Simulation summary

Zr2AlC in C2/m was studied in r2SCAN, where its computed bandgap energy equals 0.00 eV.

Within PBEsol, BaZn2GaSn in I4mm is found to have a bulk modulus of 53 GPa.

Within HSE06, ZrMo3N2 in Amm2, orthorhombic is found to have a near-Fermi-level density of states (DOS, window half-width ≈ 0.2 eV) of 0.341 states/eV per atom.

Ca2LaInN in P4/mmm, tetragonal was studied in HSE06, where its lowest zone-center optical phonon frequency (negative if imaginary) equals 46.25 1/cm.

Within LDA, InGa3PBi3 in Amm2, orthorhombic (remark: doubtful: it includes the strain energy of another functional's geometry) is found to have a formation energy per atom of 0.07 eV atom⁻¹.

Within r2SCAN, FrAsN2 in Fd-3m, cubic (remark: doubtful; without LO-TO splitting) is found to have an ω_max(Γ) of 1046 1/cm.

Within r2SCAN+SOC, ZrAgIn in P63/mmc, hexagonal is found to have a formation energy per atom of -0.25 eV atom⁻¹.

Ti2Ru in Cmcm, orthorhombic was studied in PET-OMAD-S (machine-learned potential), where its energy difference ΔE with respect to the P4/mmm phase equals -32.88 meV per atom.